Simulation summary

Mo substituting for Mg in MgTa2O6 (space group P42/mnm) (1 in 4) was studied in HISS (remark: doubtful: differences from other cells or methods may come from unequal k-meshes, smearings or other settings), where its largest spin moment on one atom equals 1.435 μB.

The (110) surface plane of Au4Si (space group I-42m) (12.0 Å thick) was studied in HSEsol, where its density of states within about 0.2 eV of the Fermi level equals 0.097 states/eV per atom.

Within LDA, a neutral Pd monovacancy (VPd) (13-fold site) in Pd5Al2 (space group P-1) (supercell size: 28 atoms, chemical potential limit: Al-rich) (remark: doubtful: it includes the strain energy of another functional's geometry) is found to have a defect formation energy of 1.1 eV.

Within rVV10, a freestanding sheet of PtSnV2Se8 (space group C2/m) (2L) (remark: doubtful: the cells may differ in a second way, such as a distortion that only some of them made, so their differences needn't come from the stated change) is found to have a work function of 5.4 eV.

A (110)-oriented slab of NbRh2Al (roughly 8 angstroms thick) was studied in HISS, where its work function equals 4.6 eV.

Within r²SCAN+D3(BJ)-ATM, the (11-20) surface of Ti4InSbN2 (space group P-6m2) (6.3 Å film) (remark: doubtful: it includes the strain energy of another functional's geometry) is found to have a surface energy of 1.7 J/m².

A neutral Sn monovacancy (VSn) (site 2 of 3) in Sn3Ge5 (space group Pmm2) (supercell size: 32 atoms, chemical potential limit: Sn-rich) was studied in SCAN+rVV10 (remark: doubtful: it includes the strain energy of another functional's geometry), where its defect formation energy equals 1.8 eV.

Within HSE06, the (11-20) surface plane of In3AlAs4 (space group P3m1) (8.4 Å thick) is found to have an ionization potential of 5.6 eV.